Calculated properties

Crystal	Symmetry	System	Theory	Result
Li2HgSiS2Se2	Fmm2	-	HSE06	calculated E_gap 2.3 eV
Ag7Cu	Fmmm	-	PBEsol	lowest zone-center optical phonon frequency (negative if imaginary) 66.47 1/cm
Ti6InPb	Pm-3	-	N12	calculated E_gap 0.0 eV
L21 ZrNi2Al	-	-	LDA	mean density of states in a window of roughly ±0.2 eV centred on EF 0.799 states/eV per atom; mean Fermi speed 3.420 10⁵ m/s
Zn5Se2Te3	I-4m2	-	Stillinger-Weber (force field)	volume 26 Å³ per atom
LaRhP	I4_1md	uniaxial [110] strain of -0.8%	HSE06	lowest zone-center optical phonon frequency (negative if imaginary) 86.67 1/cm
AlGeSi6	R3	-	OFR2	mean density of states in a window of roughly ±0.2 eV centred on EF 0.226 states/eV per atom
GaAl2PBi2	P3m1	-	MVS	mean density of states in a window of roughly ±0.2 eV centred on EF 0.040 states/eV per atom